First-principles data

We ran LDA on Y₂AgGa₉ (P4/mmm) and found that its electronic density of states near the Fermi level (within about 0.4 eV) is 0.310 states/eV per atom.

We ran HISS on HfNb₂N₃ (P6̄m2) and found that its electronic density of states near the Fermi level (within about 0.4 eV) is 0.220 states/eV per atom.

We ran rVV10 on Sb substituting for Te (site 2 of 2) in Pt2S2SeTe (P3m1) (1 in 6) and found that its electronic density of states near the Fermi level (within about 0.4 eV) is 0.267 states/eV per atom.

When WMoRh₂ (Pmm2) is calculated with HSE06, the electronic density of states near the Fermi level (within about 0.4 eV) is 0.628 states/eV per atom.

When Ti₄CrCN₄ (R3̄m) is calculated with r²SCAN+rVV10, the electronic density of states near the Fermi level (within about 0.4 eV) is 0.352 states/eV per atom, the near-EF spin polarization is -12.95 % and the largest single-site spin moment (m_max) is 2.325 μ_B.

When a Nb-for-Ti substitution (NbTi) (site 4 of 8) in Ti₈Al₂C₃N₃ (P3m1) (Nb doping level: 12.5%) is calculated with MS2, the electronic density of states near the Fermi level (within about 0.4 eV) is 0.357 states/eV per atom.

We ran HSE12s on Ag substituting for V in B2 VRu (Pm-3m) (1 in 16) and found that its electronic density of states near the Fermi level (within about 0.4 eV) is 0.665 states/eV per atom.

When Ga substituting for Al (next to 8 Al and 6 Mo) in Mo4Al3 (I4/mmm) (1 in 15) is calculated with PBEsol, the electronic density of states near the Fermi level (within about 0.4 eV) is 0.542 states/eV per atom.

We ran HSE06 on a neutral Ni antisite on the Cu site (NiCu) in LaYNiCu (Amm2) (cell size N_atoms = 24) and found that its electronic density of states near the Fermi level (within about 0.4 eV) is 0.659 states/eV per atom.

We ran r²SCAN+SOC on a Ta-for-Nb substitution (Ta_Nb) (site 3 of 5) in Nb₁₄VSn (P4/mmm) (sublattice concentration 1/28) and found that its electronic density of states near the Fermi level (within about 0.4 eV) is 1.106 states/eV per atom.

We ran optB88-vdW on a S-for-Se substitution (SSe) (site 2 of 2) in Y₄InSe₃ (I4/mmm) (sublattice concentration 1/15) and found that its electronic density of states near the Fermi level (within about 0.4 eV) is 0.330 states/eV per atom.

We ran LDA (VWN) on PdCu₃Ga₃ (P6₃/m) and found that its electronic density of states near the Fermi level (within about 0.4 eV) is 0.280 states/eV per atom.

When Ti₈Nb₂CrSb₅ (C2) is calculated with OFR2, the electronic density of states near the Fermi level (within about 0.4 eV) is 0.865 states/eV per atom.

We ran HSE06 on a neutral Si antisite on the Ge site (SiGe) in Si₃C₂Ge (Pmn2₁) (cell size N_atoms = 24) and found that its electronic density of states near the Fermi level (within about 0.4 eV) is 0.088 states/eV per atom.

We ran vdW-DF-cx on Pd6AgAlGa (Fmm2) and found that its electronic density of states near the Fermi level (within about 0.4 eV) is 0.360 states/eV per atom.

We ran HSE12s on a neutral In vacancy (VIn) (next to 4 In and 8 Ti) in Ti₅In₃ (Cmmm) (cell size N_atoms = 32) and found that its electronic density of states near the Fermi level (within about 0.4 eV) is 0.793 states/eV per atom.